r²SCAN gives an As vacancy–F complex in the interface region of Al₂O₃ on the As-terminated (001) surface of In₀.₅Ga₀.₅As (1.1 Å beneath the top (001) surface of In₀.₅Ga₀.₅As, As-terminated, in contact with Al₂O₃, interface 1) (remark: one site in one model; one charge is only metastable; the same calculation in HSE06 missed its lab check) a transition level above valence band of In0.5Ga0.5As (+2/+1) of 0.46 eV and a transition level above valence band of In0.5Ga0.5As (+2/0) of 0.29 eV.